{"formula": "bare AlN(101̄0) surface", "case": "surface Al atom (bonded to 3 N, and to O of the adsorbate; level with the adsorbate-free surface's top heavy atom) beside intact adsorbed N2O, surface coverage 1.08 nm⁻²", "xc": "r2SCAN ΔSCF on r2SCAN+rVV10 geometries", "remark": "its lab check passed, but had no case like this", "core-level Al 2p3/2 binding-energy shift (relative to the substrate's own line) [eV]": 0.72, "initial-state part of the Al 2p3/2 shift (relative to the substrate's own line) [eV]": 0.42, "final-state (screening) part of the Al 2p3/2 shift (relative to the substrate's own line) [eV]": 0.30}